DFT-r2SCAN predicts that Na4SiS4 (P-421c) has a density of 2.08 g/cm³ and a cohesive energy of 3.57 eV/atom. r2SCAN+U predicts that LiMnWCl6 (C2) has a density of 3.60 g/cm³ and an energy above competing phases of 28 meV/atom. DFT-PBE predicts that Li<sub>4</sub>Si (No. 166) has a density of 1.23 g/cm³, an energy above competing phases of 11 meV/atom, a cohesive energy of 2.42 eV/atom and a states at Fermi level of 0.20 per eV per atom. DFT-PBE gives PdPtSi (No. 189) a density of 12.40 g/cm³, a cohesive energy of 5.32 eV/atom and a states at Fermi level of 0.19 per eV per atom. DFT-PBE gives LiBC (No. 194) a density of 2.15 g/cm³, an energy above competing phases of -270 meV/atom and a cohesive energy of 5.62 eV/atom. DFT-PBE gives Co3NiN (Pm-3m) a density of 8.06 g/cm³, an energy above competing phases of 80 meV/atom, a cohesive energy of 4.96 eV/atom and a states at Fermi level of 1.18 per eV per atom. DFT-PBE gives Cs<sub>2</sub>AgF<sub>4</sub> (No. 64) a density of 4.70 g/cm³, an energy above competing phases of -2 meV/atom and a cohesive energy of 3.33 eV/atom. r2SCAN+rVV10 gives AgCaPO<sub>4</sub> (No. 156) a density of 4.51 g/cm³, an energy above competing phases of 111 meV/atom and a cohesive energy of 5.24 eV/atom. DFT-r2SCAN predicts that La<sub>2</sub>CeO<sub>5</sub> (No. 11) has a density of 6.50 g/cm³, an energy above competing phases of 11 meV/atom and a cohesive energy of 6.94 eV/atom. DFT-r2SCAN predicts that Cr<sub>5</sub>Ge<sub>3</sub> (No. 140) has a density of 6.74 g/cm³, an energy above competing phases of -12 meV/atom, a cohesive energy of 3.65 eV/atom and a states at Fermi level of 0.62 per eV per atom. Experimentally, CuReO4 (phase not stated) has a density of 5.7 g/cm³. DFT-r2SCAN gives CuReO<sub>4</sub> (No. 9) a density of 5.13 g/cm³, an energy above competing phases of 26 meV/atom and a cohesive energy of 5.21 eV/atom. r2SCAN+rVV10 gives matlockite-type EuIF a density of 6.40 g/cm³, an energy above competing phases of -72 meV/atom and a cohesive energy of 4.65 eV/atom.